Computed values

At the DFT (PBE) level, hexagonal In2 O6 Si1 Zn1 in P-6m2, no. 187 shows a lowest zone-center optical phonon frequency (negative if imaginary) of 64.63 1/cm. At the DFT (PBEsol) level, cubic Co1 Fe2 O4 in Fd-3m, no. 227 (10 GPa) shows a DOS near E_F (about ±0.4 eV) of 0.784 states/eV per atom, a spin polarization near the Fermi level of -89.67 % and a largest on-site spin moment of 2.107 μB. At the r2SCAN+rVV10 level, 1T-TaSe2 in P-3m1, no. 164 (remark: without LO-TO splitting) shows an ω_max(Γ) of 266 1/cm. According to DFT (PBEsol), Nb2CN in P4/nmm (+4.5% uniaxial strain along [001], other dimensions held) has a DOS near E_F (about ±0.2 eV) of 0.486 states/eV per atom. At the DFT (LDA) level, rock-salt RbF shows a directionally averaged hole effective mass (harmonic mean) of 2.148 m0. At the MEAM (force field) level, orthorhombic Fe1 Mn1 Ni1 in Imm2, no. 44 (+1.2% biaxial strain parallel to (001)) shows an E_strain of 2.627 meV per atom and a mean in-plane stress (negative in compression) of 2.964 GPa. At the DFT (PBEsol) level, MnP-type NiGe (+1% biaxial strain parallel to (001)) shows a DOS near E_F (about ±0.2 eV) of 0.291 states/eV per atom, an E_strain of 1.603 meV per atom and a mean in-plane stress (negative in compression) of 2.067 GPa. According to MACE-MPA-0 (machine-learned potential), hexagonal N7 Nb6 Ta1 in P-6m2, no. 187 (-1.2% biaxial strain parallel to (0001)) has an E_strain of 7.760 meV per atom and a mean in-plane stress (negative in compression) of -9.660 GPa. At the PET-OMAD-S (machine-learned potential) level, monoclinic ordered MgGe0.5Si0.5N2 in Pc, no. 7 shows a Voigt–Reuss–Hill shear modulus of 90.57 GPa and a Hill-averaged Young's modulus of 228.9 GPa. According to Stillinger-Weber (force field), tetragonal Hg3 S2 Te1 in I-4m2, no. 119 has an elastic tensor component C44 of 24.01 GPa, an isotropic Poisson ratio (VRH) of 0.356, a polycrystalline longitudinal sound velocity of 3.171 km/s, a polycrystalline transverse sound velocity of 1.500 km/s and a Debye temperature from elastic constants of 166.2 K. At the Tersoff (force field) level, trigonal Ge2 Si1 in P3m1, no. 156 (+4.5% biaxial strain parallel to (0001)) shows an E_strain of 49.05 meV per atom and a mean in-plane stress (negative in compression) of 7.448 GPa. At the DFT (LDA) level, an atomically thin sheet of ordered W0.25Mo0.75O3 (ε_biax = +1% in plane) (remark: doubtful) shows an ionization energy of 8.9 eV.